According to HSE06 with spin-orbit coupling, Rb2AuAs [Cmcm] has a calculated bandgap of 1.49 eV.
At the r²SCAN+rVV10 level, VMg₃S₄ [R3̄m] shows a bulk modulus B0 of 85 GPa.
According to DFT-r2SCAN, Mo₃Zr₂Ge₄ [P2₁/c] has a bulk modulus B0 of 180 GPa.
At the HSE06, on the structure from r²SCAN+U, of the electrons alone, at long wavelengths level, MnMgNa₂F₆ [P2₁/c] shows a refractive index (RI) of 1.406 and a double refraction of 0.002.
According to r²SCAN+rVV10, the (112) facet of NbTi₅Te₂ [P4̄m2] has an electron work function of 3.56 eV.
According to DFT-r2SCAN, the (112̄0) facet of GaBeBO₄ [R3̄] has a surface energy γ of 1.03 J/m².
According to PBEsol with the coupling to phonons, rock-salt ScSe has a Sommerfeld coefficient of 5.42 mJ/(mol K²).
According to DFT-HSE06, Ge₄SiO₄TeSe₅ [C2] has a calculated bandgap of 2.82 eV.
At the r²SCAN with independent particles and HSE06's gap, where absorption reaches 1 per μm level, La2Ti4O11 [P21] (gap: HSE06, wavelength: 589, thickness: 500) (remark: by direct transitions alone, 0.06 eV above the indirect gap) shows an E(α = 1 μm⁻¹) of 3.91 eV.
At the DFT-r2SCAN level, CuTa3O8 [P-62m] shows a shear modulus of elasticity of 60 GPa and a tensile modulus of 167 GPa.
According to r²SCAN+rVV10, the (0001) surface of Ca2GeSe3 [P-3m1] (remark: may be polar) has a surface energy γ of 1.80 J/m².
According to at 0 K, r²SCAN, ordered Hg₀.₅Cd₀.₅I₂ [I4̄] has a maximum rij^S of 17.48 pm/V, a largest clamped electro-optic figure of merit n³r/ε with ε along the field of 16.38 pm/V and a maximum clamped electro-optic figure of merit n³r of 155.1 pm/V.
At the DFT-r2SCAN level, HgSrNaKSbAs [Pmc2₁] shows a formation energy from the elements of -0.77 eV/atom.
According to DFT-r2SCAN, the (201) facet of MgDyB₄ [Cmmm] has an electron work function of 3.60 eV.
At the r²SCAN+rVV10 level, KC₄ [Immm] shows a mean linear thermal expansion coefficient at 300 K within the full quasi-harmonic approximation (r2SCAN) of 19.0 ppm/K, a proportion of the positive part of the thermal expansion coefficient α at 300 K cancelled by phonons with Grüneisen parameter γ < 0, from the r2SCAN functional of 1 % and an Eα² at 300 K (Young's modulus E, mean linear CTE α from dispersion-corrected r2SCAN) of 31.4 J/(m³ K²).
According to r²SCAN+U, Ni11O12 [P-3m1] has a bulk modulus B0 of 196 GPa.